Simulation summary

C1 N1 Ti1 V1 [R3̄m, No. 166]
functional: DFT (PBEsol)
lowest zone-center optical phonon frequency (negative if imaginary): 136.0 cm⁻¹

La3SnC [I4mm]
functional: MACE-MPA-0 (machine-learned potential)
remark: doubtful: it relaxed to a cell whose proportions differ from the given one's by over 8%
heat of formation: -0.34 eV/atom

Al1 Ga3 N3 P1 [P3m1, No. 156]
functional: r2SCAN meta-GGA
average volume per atom: 13.2 Å3/atom

NaLiZnSe2 [P3m1]
functional: PET-OMat-S (machine-learned potential)
second-order elastic constant C44: 13.11 GPa
Poisson's ratio (Voigt–Reuss–Hill average): 0.265
polycrystalline P-wave velocity: 3.809 km s⁻¹
transverse acoustic velocity vT in polycrystalline form: 2.153 km s⁻¹
Debye temperature derived from elastic moduli: 255.9 K

Lu2Y2GaN5 [R-3m], on the lattice of Lu2In2GaN5
functional: r2SCAN meta-GGA
theoretical direct band gap: 1.353 eV

In1 N1 [F4̄3m, No. 216]
functional: DFT (PBEsol)
maximum zone-centre phonon frequency ω_max of the modelled cell: 560.5 cm⁻¹

Cl3 Sn1 [C2/m, No. 12], at 2 GPa
functional: rVV10
remark: doubtful: the cells may differ in a second way, such as a distortion that only some of them made, so their differences needn't come from the stated change
lowest zone-center optical phonon frequency (negative if imaginary): 20.06 cm⁻¹

Bi1 Br1 Se1 [P6₃mc, No. 186], ε_biax = +2.25% in the (0001) plane
functional: vdW-DF3-opt1
E(ε) − E(0): 5.484 meV per atom
direction-averaged in-plane stress σip (positive for tension): 1.312 GPa